First-principles data

When the gas-phase dissociation MgH(OEt)⁺ → MgH + OEt⁺ (rearranged) is calculated with ωB97M-V//ωB97X-D3(BJ) (remark: not checked against measurements), the ΔE of dissociation at 0 K is 1.50 eV.
When a 2-atom Ta cluster on α-cristobalite SiO2(101) with 4.9 single silanols per nm² (lowest form found, unreacted with the surface) is calculated with DFT-PBEsol (remark: the same calculation in r2SCAN+rVV10 missed its lab check; may include a change of the surface itself; rests on an intact structure that is metastable against reacting with the surface), the energy per atom relative to the bulk metal is 5.07 eV and the binding energy per atom relative to free atoms (positive = bound) is 3.86 eV.
We ran r²SCAN ΔSCF on r²SCAN+rVV10 geometries on a Hf atom (in C9H24HfN3; bonded to 3 N, and to Si of the surface) of the adsorbed product of the step Hf(NEtMe)4 → Hf(NEtMe)3* + NEtMe* on clean Si(100)-p(2×2) surface with asymmetric dimers (coverage 0.85 per nm²) (remark: not checked against measurements; the product may have lower forms; less sure, as electrons probably drifted into a level that the hole pulls down; less sure for a transition metal in a compound) and found that its Hf 4f7/2 core-level shift (CLS) referenced to Hf coordinated by 4 N in the free Hf(NEtMe)4 molecule is 0.73 eV and its final-state (screening) part of the Hf 4f7/2 shift (relative to Hf bonded to 4 N in gaseous Hf(NEtMe)4) is -1.92 eV.
When gaseous SnMe3(SiCl3) (name: trimethyl(trichlorosilyl)tin) is calculated with binary-encounter-Bethe (BEB) theory on Hartree-Fock orbitals with an ωB97M-V threshold (remark: not checked against measurements), the maximum total electron ionization cross section σ_max is 24.1 Å² and the electron energy at the peak of the ionisation cross section is 69 eV.
We ran ωB97M-V without VV10//ωB97X-D3(BJ) on gaseous AuCl(N2) (name: chloro(dinitrogen)gold) (remark: not checked against measurements) and found that its average static electronic dipole polarizability is 9.04 Å3.
We ran transition-state theory on HSE06-D3(BJ)//r²SCAN+rVV10 (no better than guessing on published processes) on the initial uptake of bis(ethylcyclopentadienyl)ruthenium after the inhibitor aniline (100 Pa; a full layer wherever it stays) on Cu2O(100) with 5.6 bridging OH per nm² (a model of copper's native oxide) versus methylated amorphous SiO2 (a model of SiOCH), with 2.8 Si-CH3 and 1.4 OH per nm² (precursor at 10 Pa) (remark: r2SCAN+rVV10 missed its lab check on sticking probabilities; first steps on ideal surfaces, not a film's selectivity; one patch of a glass that a learned potential made; the slab may have a lower form; this approach missed its lab check on selectivity; uptake on SiOCH is rough; uptake on oxidised Cu is rough) and found that its orders of magnitude in uptake-rate ratio, oxidized Cu over SiOCH, at 250 °C is -16.0 and its orders of magnitude in uptake-rate ratio, oxidized Cu over SiOCH, at 350 °C is -14.1.
When tetragonal (P42/nmc) ZrO2 doped with Ta on 12.5% of the cation sites and charge-compensating vacancies on 3.12% of the cation sites (stress-free, one quasi-random Zr27Ta4O64 cell) is calculated with r²SCAN+rVV10 (remark: not checked against measurements; the tetragonal cell is distorted, and is tetragonal only on average), the mean electronic dielectric constant is 5.12.
When the reaction Mo(CO)6* + O* → Mo(CO)5* + CO2* on Mo(111) is calculated with optB88-vdW//rev-vdW-DF2 (remark: this method puts whole depositions too far uphill), the ΔE_r (each adsorbed species calculated separately) is -0.43 eV.
When a surface Ir atom (bonded to 9 Ir, and to Cl of the adsorbate; level with the adsorbate-free surface's top heavy atom; one of 3 alike) beside the adsorbed product of the step HfCl4 → HfCl3* + Cl* on uncovered (111) face of iridium (coverage 0.98 per nm²) is calculated with r²SCAN ΔSCF on r²SCAN+rVV10 geometries (remark: its lab check passed, but had no case like this; the product may have lower forms), the Ir 4f7/2 core-level binding energy relative to E_F (calibrated against one experimental peak) is 60.41 eV, the Ir 4f7/2 CLS relative to the substrate component is -0.40 eV, the initial-state Ir 4f7/2 chemical shift referenced to the substrate signal is -0.38 eV and the final-state term of ΔE_B(Ir 4f7/2) relative to the substrate peak is -0.02 eV.
We ran DFT-r2SCAN on an N dangling bond (back-bonded to two Si atoms) with added H near the Si3N4/Si(001) interface (0.4 Å into the amorphous Si3N4 from interface 1) (remark: one site in one model; the defect moves or rebonds away from this site; a lower structure may be missing; not checked against measurements) and found that its binding energy (positive if bound) relative to interstitial H 4.3 Å into the amorphous Si3N4 (Fermi level at the VBM of Si) is 0.65 eV, its binding energy (positive if bound) relative to interstitial H 4.3 Å into the amorphous Si3N4 (Fermi level at mid-gap of Si) is 0.99 eV and its binding energy (positive if bound) relative to interstitial H 4.3 Å into the amorphous Si3N4 (Fermi level at the CBM of Si) is 0.99 eV.
When Zr on Al's site in zinc-blende AlAs [F-43m] (charge +1, no free-carrier scattering, 1e20 defects/cm³) is calculated with HSE06 (partly with r²SCAN force constants) + T-matrix and Boltzmann transport (remark: the same calculation in r2SCAN missed its lab check on dopants that give free carriers), the average inverse relaxation time for phonon-defect scattering at 0.5 THz (mass term only) is 0.012 ns⁻¹, the average inverse relaxation time for phonon-defect scattering at 1 THz (mass term only) is 0.25 ns⁻¹, the average inverse relaxation time for phonon-defect scattering at 1.5 THz (mass term only) is 2.0 ns⁻¹, the average inverse relaxation time for phonon-defect scattering at 2 THz (mass term only) is 16 ns⁻¹, the average inverse relaxation time for phonon-defect scattering at 3 THz (mass term only) is 36 ns⁻¹ and the average inverse relaxation time for phonon-defect scattering at 4 THz (mass term only) is 22 ns⁻¹.
We ran LDA + Landauer transport on Co at the fcc Cu Σ13(510)[001] STGB (substituting for Cu, 3.07 solute atoms per nm²) (remark: the same calculation in r2SCAN missed its lab check on pure metals' clean boundaries; the functionals differ widely on the added resistance; what a magnetic solute adds depends strongly on the functional; may not be converged) and found that its spin-up channel area-specific resistance is 0.262 fΩ m² and its spin-down areal resistance is 1.07 fΩ m².
We ran r²SCAN+rVV10//rev-vdW-DF2 on the reaction HCOOH* → HCO* + OH* on Ru(0001) precovered with 1.3 PhEt per nm² (1.59 nm² cell, PhEt: ethylbenzene) (remark: the same calculation in rev-vdW-DF2 missed its lab check on clean surfaces' barriers; an adsorbed state may be short-lived) and found that its activation barrier for the back reaction starting from separately adsorbed products is 0.94 eV.
When the reaction Mo(Cp)* → Mo* + (Cp)* on Si-terminated Mo3Si(110) is calculated with optB88-vdW//rev-vdW-DF2 (remark: the same calculation in rev-vdW-DF2 missed its lab check), the forward barrier E_a,fwd, referenced to the adsorbed reactant is 2.50 eV.
We ran rev-vdW-DF2 on CH3CH(C)NCHC adsorbed on Ni(111) and found that its net adsorbate charge (Bader partitioning of the electron density) is -0.68 e, its ΔWF on adsorption, 0.85 nm² per adsorbate is -0.25 eV and its harmonic ν_max of the adsorbate is 3037 cm-1.
We ran PBEsol ΔSCF on r²SCAN+rVV10 geometries on a C atom (in C6H20N4Ta; bonded to 3 H and N; one of 6 alike) of the adsorbed product of the step N-Ta(NMe2)4* + NH3 → N-Ta(NH2)(NMe2)3* + HNMe2 (earlier: Ta(NMe2)5 binds at N-H and loses NMe2 as HNMe2) on β-Si3N4(0001) with 6.0 NH2 and 6.0 NH per nm² (coverage 0.67 per nm²) (remark: its lab check passed, but had no case like this; the product may have lower forms) and found that its C 1s binding energy (referenced to the vacuum level of the adsorbate-free surface, calibrated to one measured line) is 289.76 eV.
We ran DFT-r2SCAN on an O atom (bonded to 1 In and 2 Ga; 3.10 Å from the defect) at an O vacancy holding two H (charge +2; as one H on metal and a hydroxyl; the missing O was bonded to 1 In, 1 Ga and 1 Zn; nearest metals Zn at 1.9 Å, Ga at 2.0 Å, In at 2.5 Å, Ga at 2.7 Å and Ga at 3.1 Å) in InGaZnO4 with an amorphous structure (remark: such values missed their lab check; a learned potential made the glass) and found that its ¹⁷O quadrupole coupling C_Q (eQV_zz/h) is 3.11 MHz and its η (EFG) is 0.69.
We ran PBE0-D3(BJ) on r²SCAN+rVV10 geometries on the reaction B-N + HF → B-F + H-N of one molecule with one B-N bond in non-crystalline sp² BN (at one 1.44 Å bond picked as typical, with the attacked B bonded to 3 N, and the leaving N to 3 B at angles of 104° and 120° to the bond) (remark: the glass is a bond-switching model; the molecule falls apart with no barrier) and found that its computed Γ-point electronic gap of the cell in the reaction's final state is 4.50 eV.
When a surface Ge atom (bonded to 3 Ge; 0.7 Å below the surface's top heavy atom; one of 3 alike) of bare Ge(111), with adatoms and rest atoms (2×2) is calculated with r²SCAN on r²SCAN+rVV10 geometries (remark: the real surface's full reconstruction is left out), the Ge Bader charge (ground state) is 0.08 e and the q_Bader(Ge) with the core hole (hole charge included) is -0.16 e.
We ran harmonic transition-state theory on rev-vdW-DF2 on the reaction MoH(Cp)* → MoH* + (Cp)* on Si-terminated hexagonal MoSi2(10-11) (remark: this method missed its lab check on barriers; the saddle has no imaginary mode on a rigid slab) and found that its lg(k_fwd/s⁻¹) at 200 °C is -15.2, its lg(k_fwd/s⁻¹) at 300 °C is -10.3, its lg(k_fwd/s⁻¹) at 400 °C is -6.8 and its log10 of the backward rate constant in site⁻¹ s⁻¹ at 300 °C and unit coverages is 9.7.
When the gas-phase reaction AlH(CH3)2 + CH3OH → Al(CH3O)(CH3)2 + H2 is calculated with PBE0-D3(BJ)//ωB97X-D3(BJ), the reaction enthalpy ΔH_r (298 K) is -125.6 kJ mol⁻¹.
When (cyclopentadienyl)tris(dimethylamido)hafnium adsorbed on a full inhibitor layer of trichloro(propyl)silane (bound by Si(nPr)Cl3 + H* → SiC3H7Cl2* + HCl; 2.5 per nm²), less one molecule per cell, on a-HfO2 slab with 6.7 surface OH per nm² (1.19 nm² cell) is calculated with rev-vdW-DF2//r²SCAN+rVV10 (remark: not checked against measurements; one patch of a glass that a learned potential made), the molecular adsorption energy, E(surface + molecule) − E(surface) − E(molecule) is -0.97 eV.
When a surface Pt atom (bonded to 9 Pt, and to Ru of the adsorbate; 0.1 Å above the adsorbate-free surface's top heavy atom; one of 2 alike) beside the adsorbed product of the step RuCp2 → Ru(C5H5)* + C5H5* on uncovered (111) face of platinum (coverage 0.94 per nm²) is calculated with r²SCAN on r²SCAN+rVV10 geometries (remark: the program warned about the relaxation's electronic state; the product may have lower forms), the Pt Bader charge (ground state) is -0.12 e, the q_Bader(Pt) with the core hole (hole charge included) is -0.05 e and the CLS_max − CLS_min for Pt 4f7/2 over like atoms (initial state) is 0.09 eV.
When interstitial H in amorphous In-Ga-Zn oxide (In:Ga:Zn = 2:1:1) (charge +1, as a hydroxyl whose O is bonded to In at 2.08 Å, In at 2.29 Å, In at 2.50 Å, with the next O 1.8 Å from H) is calculated with DFT-r2SCAN (remark: a learned potential made the glass; this method's wavenumbers just missed their lab check), the harmonic ν(O-H) is 3371 cm-1, the O-H bond length is 0.982 Å and the q_Bader(H) is 0.60 e.